Calculated properties

According to ωB97M-V/SMD//B3LYP-D4, the Ge(OH)3-OSiH3 + HF2⁻ reaction (aqueous, Ge-O cleavage, SiGe oxide cluster model) (4 additional explicit water molecules, 1 M etchant, associative mechanism) (remark: this method missed its lab check) has a gas-phase electronic part of the Gibbs energy barrier at 25 °C of -67.2 kJ/mol, a continuum solvation part of the Gibbs energy barrier at 25 °C of 33.1 kJ/mol, a zero-point part of the Gibbs energy barrier at 25 °C of 11.9 kJ/mol, a thermal enthalpy part of the Gibbs energy barrier at 25 °C of -1.7 kJ/mol and an entropic (-TΔS) part of the Gibbs energy barrier at 25 °C of 59.9 kJ/mol.

According to ωB97M-V/SMD//B3LYP-D4, the tin-oxo resist model compound Sn(CH3)(OH)2-OSn(OH)2CH3 undergoing Sn–O cleavage by HF in aqueous medium (explicit solvation by 3 further H2O, 1 mol dm⁻³ etchant, mechanism in which the metal first coordinates the new ligand) (remark: this method missed its lab check; the metal has fewer neighbors than in many solids, so may react far more easily than its film; the metal may hold too few waters; ωB97M-V's barriers on metals are below measured ones; forms with a further bridge, which can be much lower, were left out) has a gas-phase electronic part of the Gibbs energy barrier at 25 °C of 6.9 kJ/mol, a continuum solvation part of the Gibbs energy barrier at 25 °C of 15.2 kJ/mol, a zero-point part of the Gibbs energy barrier at 25 °C of 0.3 kJ/mol, a thermal enthalpy part of the Gibbs energy barrier at 25 °C of -2.6 kJ/mol and an entropic (-TΔS) part of the Gibbs energy barrier at 25 °C of 5.4 kJ/mol.

According to ωB97M-V/SMD//B3LYP-D4, the aqueous cleavage of the Si-O bond of Si(C6H5)(OH)2-OSiH3 (a cluster model of a low-k film or a silane's monolayer) by HF2⁻ (3 further explicit waters, etchant at 1 mol/L, associative path) (remark: this method missed its lab check) has a gas-phase electronic part of the Gibbs energy barrier at 25 °C of -78.9 kJ/mol, a continuum solvation part of the Gibbs energy barrier at 25 °C of 59.5 kJ/mol, a zero-point part of the Gibbs energy barrier at 25 °C of 7.7 kJ/mol, a thermal enthalpy part of the Gibbs energy barrier at 25 °C of -0.2 kJ/mol and an entropic (-TΔS) part of the Gibbs energy barrier at 25 °C of 56.2 kJ/mol.

According to ωB97M-V/SMD//B3LYP-D4, the aqueous cleavage of the Sn-O bond of Sn(OH)3-OGa(OH)2(H2O) (a cluster model of an oxide of In, Ga, Zn or Sn, such as IGZO or ITO) by oxalic acid (explicit solvation by 3 further H2O, 1 mol dm⁻³ etchant, mechanism in which the metal first coordinates the new ligand) (remark: this method missed its lab check; rough, as its top isn't a saddle; the metal has fewer neighbors than in many solids, so may react far more easily than its film; the metal may hold too few waters; ωB97M-V's barriers on metals are below measured ones; forms with a further bridge, which can be much lower, were left out) has a gas-phase electronic part of the Gibbs energy barrier at 25 °C of -58.0 kJ/mol, a continuum solvation part of the Gibbs energy barrier at 25 °C of 108.4 kJ/mol, a zero-point part of the Gibbs energy barrier at 25 °C of 2.2 kJ/mol and an entropic (-TΔS) part of the Gibbs energy barrier at 25 °C of 3.9 kJ/mol.

At the ωB97M-V/SMD//B3LYP-D4 level, the aqueous cleavage of the Ti-O bond of Ti(OH)3-OTi(OH)3 (a cluster model of TiO2) by water (no further explicit waters, etchant at 1 mol/L, hydrolysis) (remark: this method missed its lab check; the metal has fewer neighbors than in many solids, so may react far more easily than its film; the metal may hold too few waters; ωB97M-V's barriers on metals are below measured ones; forms with a further bridge, which can be much lower, were left out) shows a gas-phase electronic part of the Gibbs energy barrier at 25 °C of -7.0 kJ/mol, a continuum solvation part of the Gibbs energy barrier at 25 °C of 17.0 kJ/mol, a zero-point part of the Gibbs energy barrier at 25 °C of 7.1 kJ/mol, a thermal enthalpy part of the Gibbs energy barrier at 25 °C of -4.1 kJ/mol and an entropic (-TΔS) part of the Gibbs energy barrier at 25 °C of 32.7 kJ/mol.

At the ωB97M-V/SMD//B3LYP-D4 level, the aqueous cleavage of the Si-N bond of Si(NHSiH3)2(NH2)-NHSiH3 (a cluster model of silicon nitride) by H3PO4 with H3O⁺ (3 further explicit waters, etchant at 1 mol/L, its parts already together, associative path) (remark: this method missed its lab check; ωB97M-V's Si-N barriers are far below those from measured etch rates) shows a gas-phase electronic part of the Gibbs energy barrier at 25 °C of 53.0 kJ/mol, a continuum solvation part of the Gibbs energy barrier at 25 °C of -40.0 kJ/mol, a zero-point part of the Gibbs energy barrier at 25 °C of 12.5 kJ/mol, a thermal enthalpy part of the Gibbs energy barrier at 25 °C of -8.9 kJ/mol and an entropic (-TΔS) part of the Gibbs energy barrier at 25 °C of 23.0 kJ/mol.

According to ωB97M-V/SMD//B3LYP-D4, the WO2(OH)-NHWO2OH + H3PO4 reaction in water (W–N cleavage, cluster model of an oxidized W nitride surface) (explicit solvation by 3 further H2O, 1 mol dm⁻³ etchant, mechanism in which the metal first coordinates the new ligand) (remark: this method missed its lab check; the vibrations don't confirm a saddle; the metal has fewer neighbors than in many solids, so may react far more easily than its film; the metal may hold too few waters; ωB97M-V's barriers on metals are below measured ones; forms with a further bridge, which can be much lower, were left out) has a gas-phase electronic part of the Gibbs energy barrier at 25 °C of 77.0 kJ/mol, a continuum solvation part of the Gibbs energy barrier at 25 °C of -30.1 kJ/mol, a zero-point part of the Gibbs energy barrier at 25 °C of -10.8 kJ/mol, a thermal enthalpy part of the Gibbs energy barrier at 25 °C of 2.4 kJ/mol and an entropic (-TΔS) part of the Gibbs energy barrier at 25 °C of -6.3 kJ/mol.

According to ωB97M-V/SMD//B3LYP-D4, In–O bond cleavage by HCl in the indium silicate cluster model In(OH)2(H2O)-OSi(OH)3 in aqueous solution (microsolvated by 3 additional H2O, c(preassociated etchant) = 1 mol/L, entering ligand first adds to the metal center) (remark: this method missed its lab check; the metal has fewer neighbors than in many solids, so may react far more easily than its film; the metal may hold too few waters; ωB97M-V's barriers on metals are below measured ones; forms with a further bridge, which can be much lower, were left out) has a gas-phase electronic part of the Gibbs energy barrier at 25 °C of 0.5 kJ/mol, a continuum solvation part of the Gibbs energy barrier at 25 °C of 31.3 kJ/mol, a zero-point part of the Gibbs energy barrier at 25 °C of -3.3 kJ/mol, a thermal enthalpy part of the Gibbs energy barrier at 25 °C of -3.4 kJ/mol and an entropic (-TΔS) part of the Gibbs energy barrier at 25 °C of 6.4 kJ/mol.

According to ωB97M-V/SMD//B3LYP-D4, neutral hydrolysis of the Si-O bond of Si(CF3)(OH)2-OSiH3 in water (cluster model of a low-k film or silane monolayer) (associative mechanism, in pure water, 3 extra water molecules treated explicitly) (remark: this method missed its lab check) has a gas-phase electronic part of the Gibbs energy barrier at 25 °C of -13.4 kJ/mol, a continuum solvation part of the Gibbs energy barrier at 25 °C of -10.5 kJ/mol, a zero-point part of the Gibbs energy barrier at 25 °C of 13.7 kJ/mol, a thermal enthalpy part of the Gibbs energy barrier at 25 °C of -5.2 kJ/mol and an entropic (-TΔS) part of the Gibbs energy barrier at 25 °C of 57.5 kJ/mol.

At the ωB97M-V/SMD//B3LYP-D4 level, the cleavage of the Si–N bond of the silicon nitride cluster model Si(OH)3-NHSiH3 by HF in aqueous solution (4 additional explicit water molecules, 1 M etchant, associative mechanism) (remark: this method missed its lab check; ωB97M-V's Si-N barriers are far below those from measured etch rates) shows a gas-phase electronic part of the Gibbs energy barrier at 25 °C of -26.9 kJ/mol, a continuum solvation part of the Gibbs energy barrier at 25 °C of -0.4 kJ/mol, a zero-point part of the Gibbs energy barrier at 25 °C of 20.4 kJ/mol, a thermal enthalpy part of the Gibbs energy barrier at 25 °C of -3.7 kJ/mol and an entropic (-TΔS) part of the Gibbs energy barrier at 25 °C of 61.1 kJ/mol.

At the ωB97M-V/SMD//B3LYP-D4 level, the OH⁻-mediated cleavage of the Si–N bond in the Si-rich SiN_x cluster Si(SiH3)3–NHSiH3 in aqueous solution (3 additional explicit water molecules, 1 M etchant, associative mechanism) (remark: this method missed its lab check; ωB97M-V's Si-N barriers are far below those from measured etch rates) shows a gas-phase electronic part of the Gibbs energy barrier at 25 °C of -70.5 kJ/mol, a continuum solvation part of the Gibbs energy barrier at 25 °C of 60.5 kJ/mol, a zero-point part of the Gibbs energy barrier at 25 °C of 7.3 kJ/mol, a thermal enthalpy part of the Gibbs energy barrier at 25 °C of -5.1 kJ/mol and an entropic (-TΔS) part of the Gibbs energy barrier at 25 °C of 67.8 kJ/mol.

According to ωB97M-V/SMD//B3LYP-D4, Sc–O bond cleavage in the scandium silicate cluster model Sc(OH)2(H2O)–OSi(OH)3 by HF with H3O⁺ in aqueous solution (microsolvated by 3 additional H2O, c(preassociated etchant) = 1 mol/L, entering ligand first adds to the metal center) (remark: this method missed its lab check; the metal has fewer neighbors than in many solids, so may react far more easily than its film; the metal may hold too few waters; ωB97M-V's barriers on metals are below measured ones; forms with a further bridge, which can be much lower, were left out) has a gas-phase electronic part of the Gibbs energy barrier at 25 °C of 45.3 kJ/mol, a continuum solvation part of the Gibbs energy barrier at 25 °C of 14.3 kJ/mol, a zero-point part of the Gibbs energy barrier at 25 °C of -8.4 kJ/mol, a thermal enthalpy part of the Gibbs energy barrier at 25 °C of -0.6 kJ/mol and an entropic (-TΔS) part of the Gibbs energy barrier at 25 °C of 1.0 kJ/mol.

According to ωB97M-V/SMD//B3LYP-D4, oxidation of the Ge-H bond of GeH2(SiH3)-H (SiGe cluster model) by H2O2(aq) with HCl(aq) (one-step oxidation mechanism, with 3 additional explicit waters, etchant as a preformed complex at 1 M) (remark: this method missed its lab check; B3LYP-D4 and ωB97M-V disagree, so the saddle may be misplaced; probably too high, as this functional overestimates saddles with a long O-O bond; ωB97M-V's barriers for Ge and SiGe are far above those from measured etch rates) has a gas-phase electronic part of the Gibbs energy barrier at 25 °C of 84.7 kJ/mol, a continuum solvation part of the Gibbs energy barrier at 25 °C of 9.7 kJ/mol, a zero-point part of the Gibbs energy barrier at 25 °C of -7.2 kJ/mol, a thermal enthalpy part of the Gibbs energy barrier at 25 °C of 3.5 kJ/mol and an entropic (-TΔS) part of the Gibbs energy barrier at 25 °C of 39.0 kJ/mol.

At the ωB97M-V/SMD//B3LYP-D4 level, NH3-promoted Si–O hydrolysis in water of Si(OSiH3)(CH3)2-OSiH3 (a cluster model of low-k organosilicate glass) (3 additional explicit water molecules, 1 M etchant, associative mechanism) (remark: this method missed its lab check) shows a gas-phase electronic part of the Gibbs energy barrier at 25 °C of 7.9 kJ/mol, a continuum solvation part of the Gibbs energy barrier at 25 °C of 1.2 kJ/mol, a zero-point part of the Gibbs energy barrier at 25 °C of 15.5 kJ/mol, a thermal enthalpy part of the Gibbs energy barrier at 25 °C of -5.0 kJ/mol and an entropic (-TΔS) part of the Gibbs energy barrier at 25 °C of 67.8 kJ/mol.

At the ωB97M-V/SMD//B3LYP-D4 level, the aqueous cleavage of the Ti-O bond of Ti(OH)F2-OTi(OH)3 (a cluster model of TiO2) by HF2⁻ (3 further explicit waters, etchant at 1 mol/L, a path on which the metal first binds the new group) (remark: this method missed its lab check; the metal has fewer neighbors than in many solids, so may react far more easily than its film; the metal may hold too few waters; ωB97M-V's barriers on metals are below measured ones; forms with a further bridge, which can be much lower, were left out) shows a gas-phase electronic part of the Gibbs energy barrier at 25 °C of 65.9 kJ/mol, a continuum solvation part of the Gibbs energy barrier at 25 °C of 0.6 kJ/mol, a zero-point part of the Gibbs energy barrier at 25 °C of -6.5 kJ/mol, a thermal enthalpy part of the Gibbs energy barrier at 25 °C of -5.5 kJ/mol and an entropic (-TΔS) part of the Gibbs energy barrier at 25 °C of 10.8 kJ/mol.

At the ωB97M-V/SMD//B3LYP-D4 level, Si-O bond breaking by H2O in the water-solvated SiF3-OSi(OH)3 cluster model of SiO2 (no further explicit waters, etchant at 1 mol/L, associative path) (remark: this method missed its lab check) shows a gas-phase electronic part of the Gibbs energy barrier at 25 °C of 99.3 kJ/mol, a continuum solvation part of the Gibbs energy barrier at 25 °C of -11.0 kJ/mol, a zero-point part of the Gibbs energy barrier at 25 °C of -0.7 kJ/mol, a thermal enthalpy part of the Gibbs energy barrier at 25 °C of -3.7 kJ/mol and an entropic (-TΔS) part of the Gibbs energy barrier at 25 °C of 31.5 kJ/mol.

According to ωB97M-V/SMD//B3LYP-D4, the aqueous oxidation of the Si-Ge bond of SiH2(OH)-GeH3 (a cluster model of SiGe) by H2O2 with HF (3 further explicit waters, etchant at 1 mol/L, its parts already together, multistep oxidation) (remark: this method missed its lab check; ωB97M-V's barriers for Ge and SiGe are far above those from measured etch rates) has a gas-phase electronic part of the Gibbs energy barrier at 25 °C of 25.8 kJ/mol, a continuum solvation part of the Gibbs energy barrier at 25 °C of 12.9 kJ/mol, a zero-point part of the Gibbs energy barrier at 25 °C of -0.8 kJ/mol, a thermal enthalpy part of the Gibbs energy barrier at 25 °C of -0.3 kJ/mol and an entropic (-TΔS) part of the Gibbs energy barrier at 25 °C of 51.5 kJ/mol.

At the ωB97M-V/SMD//B3LYP-D4 level, the aqueous cleavage of the Si-Si bond of Si(OH)3-Si(GeH3)3 (a cluster model of SiGe) by HF (3 further explicit waters, etchant at 1 mol/L, associative path) (remark: this method missed its lab check) shows a gas-phase electronic part of the Gibbs energy barrier at 25 °C of 5.6 kJ/mol, a continuum solvation part of the Gibbs energy barrier at 25 °C of -14.7 kJ/mol, a zero-point part of the Gibbs energy barrier at 25 °C of 12.0 kJ/mol, a thermal enthalpy part of the Gibbs energy barrier at 25 °C of -2.7 kJ/mol and an entropic (-TΔS) part of the Gibbs energy barrier at 25 °C of 58.3 kJ/mol.

At the ωB97M-V/SMD//B3LYP-D4 level, the aqueous oxidation of the Ge-Si bond of GeH2-Si on an edge of a ten-atom cage cut from silicon and capped with H, as on a (100) face, with Si elsewhere (a cluster model of SiGe) by H2O2 (reactants plus 3 explicit H2O, etchant conc. 1 M, multistep oxidative route) (remark: this method missed its lab check; ωB97M-V's barriers for Ge and SiGe are far above those from measured etch rates) shows a gas-phase electronic part of the Gibbs energy barrier at 25 °C of 66.6 kJ/mol, a continuum solvation part of the Gibbs energy barrier at 25 °C of 14.4 kJ/mol, a zero-point part of the Gibbs energy barrier at 25 °C of -4.0 kJ/mol, a thermal enthalpy part of the Gibbs energy barrier at 25 °C of 0.3 kJ/mol and an entropic (-TΔS) part of the Gibbs energy barrier at 25 °C of 55.2 kJ/mol.

According to ωB97M-V/SMD//B3LYP-D4, the aqueous cleavage of the Ta-O bond of TaO(OH)2-OTaO(OH)2 (a cluster model of Ta2O5) by OH⁻ (2 further explicit waters, etchant at 1 mol/L, hydrolysis) (remark: this method missed its lab check; rough, as its top isn't a saddle; the metal has fewer neighbors than in many solids, so may react far more easily than its film; the metal may hold too few waters; ωB97M-V's barriers on metals are below measured ones; forms with a further bridge, which can be much lower, were left out) has a gas-phase electronic part of the Gibbs energy barrier at 25 °C of 40.3 kJ/mol, a continuum solvation part of the Gibbs energy barrier at 25 °C of 18.0 kJ/mol, a zero-point part of the Gibbs energy barrier at 25 °C of -6.4 kJ/mol, a thermal enthalpy part of the Gibbs energy barrier at 25 °C of -0.1 kJ/mol and an entropic (-TΔS) part of the Gibbs energy barrier at 25 °C of -1.8 kJ/mol.

According to ωB97M-V/SMD//B3LYP-D4, silicon–carbon bond cleavage by HF under aqueous conditions for SiC or SiCO modeled as the cluster SiF3-C(SiH3)3 (3 additional explicit water molecules, 1 M etchant, associative mechanism) (remark: this method missed its lab check) has a gas-phase electronic part of the Gibbs energy barrier at 25 °C of 129.1 kJ/mol, a continuum solvation part of the Gibbs energy barrier at 25 °C of -47.9 kJ/mol, a zero-point part of the Gibbs energy barrier at 25 °C of 3.1 kJ/mol, a thermal enthalpy part of the Gibbs energy barrier at 25 °C of 3.5 kJ/mol and an entropic (-TΔS) part of the Gibbs energy barrier at 25 °C of 42.4 kJ/mol.